First-principles data

* W5MoIr5Cu (space group Pm, monoclinic), neutral W vacancy (V_W) (site 1 of 5), 24-atom cell, from the pure elements: PET-MAD-S 1.6 (machine-learned potential) energy of formation 2.77 eV